DFT results

| Compound | Space group | Method | Volume per atom [A^3/atom] |
|---|---|---|---|
| Ga5P4As | I-4 | PET-OMat-S (machine-learned potential) | 21.4 |